[PET-MAD-S 1.6 (machine-learned potential)] SiGe5P8 (Pm, no. 6): volume = 22.9 Å³ per atom